We ran hybrid DFT (HSE06) on a nearest-neighbor Al_{Sn}–Sb_{Sn} pair in tetragonal rutile SnO2 (charge +1, spin 1/2, about C1 symmetry, nucleus: Sn with 6 O at 2.03 to 2.22 Å, 2.22 Å from the atom with the most spin, the higher in isotropic coupling's size of 2 such) (remark: the isotropic part lacks core polarization) and found that its A(¹¹⁹Sn) principal value (smallest in magnitude) is 99.7 MHz, its intermediate-magnitude principal value of the ¹¹⁹Sn hyperfine tensor is 104 MHz and its A(¹¹⁹Sn) principal value (largest in magnitude) is 121 MHz.